CaYIr<sub>4</sub> [F-43m] ((001) in-plane biaxial strain of +2%) was studied in PET-OMat-S (machine-learned potential), where its min. optical phonon freq. at Γ (imag. as negative) equals 37.52 1/cm.